{"formula": "L12 Ru3Nb", "xc": "PBEsol + Boltzmann transport with electron-phonon scattering", "remark": "the same calculation in r2SCAN missed its lab check", "ρph(295 K) [uOhm cm]": 11.9, "carrier mean free path of the electrons at 295 K, as the ρλ product over the electron-phonon resistivity [nm]": 3.99}
{"formula": "Hf2Zn", "sg": "I4/mmm", "xc": "RPBE + Boltzmann transport with electron-phonon scattering", "remark": "the same calculation in r2SCAN missed its lab check", "phonon-limited electrical resistivity along a at 295 K [uOhm cm]": 28.2, "c-axis phonon-limited resistivity at 295 K [uOhm cm]": 49.6, "phonon-limited electrical resistivity at 295 K from the direction-averaged conductivity [uOhm cm]": 33.0, "carrier mean free path of the electrons at 295 K, as the ρλ product over the electron-phonon resistivity [nm]": 3.89}
{"formula": "AlB2-type vanadium diboride", "sg": "P6/mmm", "xc": "RPBE + Boltzmann transport with electron-phonon scattering", "remark": "the same calculation in r2SCAN missed its lab check", "phonon-limited electrical resistivity along a at 295 K [uOhm cm]": 9.58, "c-axis phonon-limited resistivity at 295 K [uOhm cm]": 7.04, "phonon-limited electrical resistivity at 295 K from the direction-averaged conductivity [uOhm cm]": 8.55, "carrier mean free path of the electrons at 295 K, as the ρλ product over the electron-phonon resistivity [nm]": 8.48}
{"formula": "MoSi2-type ZnTi2", "sg": "I4/mmm", "xc": "r2SCAN + Boltzmann transport with electron-phonon scattering", "remark": "this method missed its lab check", "phonon-limited electrical resistivity along a at 295 K [uOhm cm]": 44.6, "c-axis phonon-limited resistivity at 295 K [uOhm cm]": 61.4, "phonon-limited electrical resistivity at 295 K from the direction-averaged conductivity [uOhm cm]": 49.1, "carrier mean free path of the electrons at 295 K, as the ρλ product over the electron-phonon resistivity [nm]": 2.25}
{"formula": "tetragonal Au2Y", "sg": "I4/mmm", "xc": "PBEsol + Boltzmann transport with electron-phonon scattering", "remark": "the same calculation in r2SCAN missed its lab check", "phonon-limited electrical resistivity along a at 295 K [uOhm cm]": 10.9, "c-axis phonon-limited resistivity at 295 K [uOhm cm]": 8.86, "phonon-limited electrical resistivity at 295 K from the direction-averaged conductivity [uOhm cm]": 10.1, "carrier mean free path of the electrons at 295 K, as the ρλ product over the electron-phonon resistivity [nm]": 15.3}
{"formula": "tetragonal BeAu2", "sg": "I4/mmm", "xc": "r2SCAN + Boltzmann transport", "remark": "this method missed its lab check", "phonon-limited electrical resistivity along a at 295 K [uOhm cm]": 8.22, "c-axis phonon-limited resistivity at 295 K [uOhm cm]": 8.15, "directionally averaged electron-phonon resistivity at 295 K [uOhm cm]": 8.19}
{"formula": "CaSn", "sg": "Cmcm", "case": "axes c < a < b", "xc": "r2SCAN + Boltzmann transport with electron-phonon scattering", "remark": "this method missed its lab check", "phonon-limited electrical resistivity along a at 295 K [uOhm cm]": 32.3, "ρph along the b axis at 295 K [uOhm cm]": 64.3, "c-axis phonon-limited resistivity at 295 K [uOhm cm]": 31.5, "phonon-limited electrical resistivity at 295 K from the direction-averaged conductivity [uOhm cm]": 38.3, "carrier mean free path of the electrons at 295 K, as the ρλ product over the electron-phonon resistivity [nm]": 8.19}
{"formula": "tetragonal Ag4Sc", "sg": "I4/m", "xc": "r2SCAN + Boltzmann transport with electron-phonon scattering", "remark": "this method missed its lab check", "phonon-limited electrical resistivity along a at 295 K [uOhm cm]": 9.86, "c-axis phonon-limited resistivity at 295 K [uOhm cm]": 9.46, "phonon-limited electrical resistivity at 295 K from the direction-averaged conductivity [uOhm cm]": 9.72, "carrier mean free path of the electrons at 295 K, as the ρλ product over the electron-phonon resistivity [nm]": 16.6}
{"formula": "NiAs-type nickel bismuthide", "xc": "r2SCAN + Boltzmann transport with electron-phonon scattering", "remark": "this method missed its lab check", "phonon-limited electrical resistivity along a at 295 K [uOhm cm]": 9.27, "c-axis phonon-limited resistivity at 295 K [uOhm cm]": 12.6, "phonon-limited electrical resistivity at 295 K from the direction-averaged conductivity [uOhm cm]": 10.2, "carrier mean free path of the electrons at 295 K, as the ρλ product over the electron-phonon resistivity [nm]": 8.85}
{"formula": "tetragonal dinickel boride", "sg": "I4/mcm", "xc": "PBEsol + Boltzmann transport", "remark": "the same calculation in r2SCAN missed its lab check", "phonon-limited electrical resistivity along a at 295 K [uOhm cm]": 9.43, "c-axis phonon-limited resistivity at 295 K [uOhm cm]": 5.98, "directionally averaged electron-phonon resistivity at 295 K [uOhm cm]": 7.91}
{"formula": "body-centered cubic molybdenum", "xc": "PBEsol + Boltzmann transport", "ρph(295 K) [uOhm cm]": 5.18, "ρph(373 K) [uOhm cm]": 6.77, "ρph(673 K) [uOhm cm]": 12.8}
{"formula": "D022 tantalum trialuminide", "case": "tetragonal D0_22-ordered, space group I4/mmm (No. 139)", "xc": "RPBE + Boltzmann transport", "remark": "the same calculation in r2SCAN missed its lab check", "phonon-limited electrical resistivity along a at 295 K [uOhm cm]": 26.5, "c-axis phonon-limited resistivity at 295 K [uOhm cm]": 26.3, "directionally averaged electron-phonon resistivity at 295 K [uOhm cm]": 26.4}
{"formula": "Heusler Cu2ZrAl", "sg": "Fm-3m", "xc": "r2SCAN+SOC + Boltzmann transport", "remark": "the same calculation in r2SCAN missed its lab check", "ρph(295 K) [uOhm cm]": 17.0, "ρph(373 K) [uOhm cm]": 21.7, "ρph(673 K) [uOhm cm]": 39.4}
{"formula": "B2 RhAl", "sg": "Pm-3m", "xc": "RPBE + Boltzmann transport with electron-phonon scattering", "remark": "the same calculation in r2SCAN missed its lab check", "ρph(295 K) [uOhm cm]": 4.89, "carrier mean free path of the electrons at 295 K, as the ρλ product over the electron-phonon resistivity [nm]": 34.9}
{"formula": "cubic InPtLi2", "sg": "F-43m", "xc": "PBEsol + Boltzmann transport", "remark": "the same calculation in r2SCAN missed its lab check", "ρph(295 K) [uOhm cm]": 8.67, "ρph(373 K) [uOhm cm]": 11.2, "ρph(673 K) [uOhm cm]": 20.6}
{"formula": "tetragonal AuHf2", "sg": "I4/mmm", "xc": "r2SCAN + Boltzmann transport with electron-phonon scattering", "remark": "this method missed its lab check", "phonon-limited electrical resistivity along a at 295 K [uOhm cm]": 19.8, "c-axis phonon-limited resistivity at 295 K [uOhm cm]": 24.3, "phonon-limited electrical resistivity at 295 K from the direction-averaged conductivity [uOhm cm]": 21.1, "carrier mean free path of the electrons at 295 K, as the ρλ product over the electron-phonon resistivity [nm]": 10.8}
{"formula": "bcc potassium metal", "xc": "r2SCAN + Boltzmann transport with electron-phonon scattering", "ρph(295 K) [uOhm cm]": 3.38, "carrier mean free path of the electrons at 295 K, as the ρλ product over the electron-phonon resistivity [nm]": 67.8}
{"formula": "body-centered cubic metallic lithium", "xc": "RPBE + Boltzmann transport", "ρph(295 K) [uOhm cm]": 10.3, "ρph(373 K) [uOhm cm]": 13.3, "ρph(673 K) [uOhm cm]": 24.3}
{"formula": "D022 Al3Nb", "sg": "I4/mmm", "xc": "r2SCAN + Boltzmann transport with electron-phonon scattering", "remark": "this method missed its lab check", "phonon-limited electrical resistivity along a at 295 K [uOhm cm]": 24.3, "c-axis phonon-limited resistivity at 295 K [uOhm cm]": 21.2, "phonon-limited electrical resistivity at 295 K from the direction-averaged conductivity [uOhm cm]": 23.2, "carrier mean free path of the electrons at 295 K, as the ρλ product over the electron-phonon resistivity [nm]": 33.9}
{"formula": "MnP-type palladium monosilicide", "sg": "Pnma", "case": "c > a > b", "xc": "r2SCAN + Boltzmann transport with electron-phonon scattering", "remark": "this method missed its lab check", "phonon-limited electrical resistivity along a at 295 K [uOhm cm]": 12.2, "ρph along the b axis at 295 K [uOhm cm]": 17.1, "c-axis phonon-limited resistivity at 295 K [uOhm cm]": 16.2, "phonon-limited electrical resistivity at 295 K from the direction-averaged conductivity [uOhm cm]": 14.9, "carrier mean free path of the electrons at 295 K, as the ρλ product over the electron-phonon resistivity [nm]": 9.32}
{"formula": "L12 InAg3", "xc": "r2SCAN + Boltzmann transport with electron-phonon scattering", "remark": "this method missed its lab check", "ρph(295 K) [uOhm cm]": 5.67, "carrier mean free path of the electrons at 295 K, as the ρλ product over the electron-phonon resistivity [nm]": 16.1}
{"formula": "D022 Ga3Hf", "sg": "I4/mmm", "xc": "r2SCAN + Boltzmann transport with electron-phonon scattering", "remark": "this method missed its lab check", "phonon-limited electrical resistivity along a at 295 K [uOhm cm]": 11.1, "c-axis phonon-limited resistivity at 295 K [uOhm cm]": 12.3, "phonon-limited electrical resistivity at 295 K from the direction-averaged conductivity [uOhm cm]": 11.4, "carrier mean free path of the electrons at 295 K, as the ρλ product over the electron-phonon resistivity [nm]": 13.1}
{"formula": "cubic AlY", "sg": "Pm-3m", "xc": "r2SCAN + Boltzmann transport with electron-phonon scattering", "remark": "this method missed its lab check; the phonons aren't converged", "ρph(295 K) [uOhm cm]": 22.2, "carrier mean free path of the electrons at 295 K, as the ρλ product over the electron-phonon resistivity [nm]": 10.3}
{"formula": "nickeline (nickel monoarsenide)", "sg": "P63/mmc", "xc": "r2SCAN + Boltzmann transport", "remark": "this method missed its lab check; the lattice has imaginary phonons at 295 K in one or more functionals", "phonon-limited electrical resistivity along a at 295 K [uOhm cm]": 14.6, "c-axis phonon-limited resistivity at 295 K [uOhm cm]": 14.9, "directionally averaged electron-phonon resistivity at 295 K [uOhm cm]": 14.7}